First-principles data

- Fe₆Mn in C2/m, monoclinic: PET-OMat-S (machine-learned potential) formation energy 0.03 eV atom⁻¹
- (100)-oriented NbTaO₅ surface in Pmn2₁, orthorhombic, 5.8 Å thick layer: PBE+rVV10L ionization energy 6.20 eV
- (110)-oriented AlTi surface in Pmmm, orthorhombic, 7.1 Å thick layer: DFT (LDA) (remark: doubtful: it includes the strain energy of another functional's geometry) γ_surf 1.65 J/m2
- Co₂Mn in P-3m1, trigonal: WC theoretical bandgap 0.00 eV
- C54 TiGe2 in Fddd, (001) surface, 8.7 Å film: DFT (LDA) (remark: doubtful: it includes the strain energy of another functional's geometry) γ_surf 1.94 J/m2
- Si₂COS in Cc, monoclinic: DFT (PBEsol) a-axis lattice constant 9.310 Å, cell length b 6.171 Å, c-axis lattice parameter 5.449 Å
- Ge2SiN4 in Cc: PBE0 theoretical widest DOS gap near the Fermi level EF 4.935 eV, theoretical ε(lowest unoccupied) − ε(highest occupied) 4.935 eV
- TlLuSe₂ in R-3m, rhombohedral, neutral Cuᵢ defect, periodic cell with 28 atoms: DFT (r2SCAN) maximum change in position of a host atom 0.461 Å